Crystal	Symmetry	System	measured	Functional	Remark	Specific surface energy [J/m^2]
AuGa(001) surface	Pnma	thickness t = 9.7 Å	-	PET-OMAD-S (machine-learned potential)	-	1.0
BrCdS2Sb(010) surface	C2/m	thickness t = 7.8 Å	-	WC	doubtful: it includes the strain energy of another functional's geometry	0.4
AgAlO2(010) surface	Pna21	thickness t = 3.4 Å	-	PBEsol	-	1.3
Cu3Ni2(001) surface	C2/m	thickness t = 7.9 Å	-	r2SCAN	-	2.6
Cd(001) surface	Fm-3m	thickness t = 9.0 Å	Cd (phase not stated): mean surface energy = 0.67 J/m² (573 K)	revPBE+D3(BJ)	-	1.0
rock salt SbTh(001) surface	-	thickness t = 9.4 Å	-	r²SCAN+rVV10	-	0.8
T′-CuLa2O4(100) surface	I4/mmm	thickness t = 4.0 Å	-	PBEsol	doubtful: it includes the strain energy of another functional's geometry	1.2
AlAsIn2P2(010) surface	Cm	thickness t = 10.3 Å	-	LDA	doubtful: it includes the strain energy of another functional's geometry	0.8
CuPSiZr(100) surface	P4/nmm	thickness t = 5.3 Å	-	PBEsol	-	2.1
ordered In0.5Ga0.5Sb(11-20) surface	P3m1	thickness t = 4.5 Å	-	PBE	doubtful: it includes the strain energy of another functional's geometry	0.3
GaO4TlZn(11-20) surface	R3m	thickness t = 6.8 Å	-	PBEsol	-	0.9
α-quartz GeO2(0001) surface	-	thickness t = 9.6 Å	-	PBE	-	0.5
LiSbTe2(10-10) surface	P-3m1	thickness t = 7.4 Å	-	PET-OMAD-S (machine-learned potential)	-	0.2
löllingite (As2Fe)	-	(010) surface plane, thickness t = 18.0 Å	-	MS2	doubtful: it includes the strain energy of another functional's geometry	1.5
α-PtTi(001) surface	-	thickness t = 9.6 Å	-	r2SCAN	doubtful: it includes the strain energy of another functional's geometry	1.9
Pd2GeSi	Pmn21	(010) surface, 11.6 Å film	-	PBE	-	1.2
BiO3Y(11-20) surface	P3m1	thickness t = 7.5 Å	-	PBEsol	doubtful: it includes the strain energy of another functional's geometry	0.6
AuCuSn2(10-10) surface	P-3m1	thickness t = 3.7 Å	-	PET-OMAD-S (machine-learned potential)	-	0.7
ordered Cd0.5Zn0.5Te(11-20) surface	P3m1	thickness t = 4.5 Å	-	PET-OMat-S+D3(BJ) (machine-learned potential)	-	0.3
ordered W0.5Mo0.5Si2(100) surface	C2/m	thickness t = 11.7 Å	-	PBEsol	-	2.7
AsNiRh(001) surface	P4/nmm	thickness t = 12.2 Å	-	r2SCAN	-	1.6
Si4VW(110) surface	C2/m	thickness t = 5.9 Å	-	PBE	-	2.2
CoFe2Ni(110) surface	P4/mmm	thickness t = 8.1 Å	-	MEAM (force field)	-	2.0
Co2Ir(001) surface	C2/c	thickness t = 10.4 Å	-	PBEsol	doubtful: it includes the strain energy of another functional's geometry	2.6